r2SCAN predicts that Cl incorporated on the O sublattice adjacent to N incorporated on the O sublattice in baddeleyite (zirconium dioxide) has a binding energy of the complex (> 0 is attractive) for Cl_O⁺¹ + N_O⁺² -> (Cl_O-N_O)⁺³ of 0.32 eV, a binding energy of the complex (> 0 is attractive) for Cl_O⁺¹ + N_O⁻¹ -> (Cl_O-N_O)⁰ of 0.25 eV and a binding energy of the complex (> 0 is attractive) for Cl_O⁰ + N_O⁻¹ -> (Cl_O-N_O)⁻¹ of 0.15 eV.
HSE06 gives Mg migration by the interstitial mechanism in GaN (wurtzite, charge +2) (remark: this method missed its lab check) a migration energy Em for 3D transport of 2.13 eV.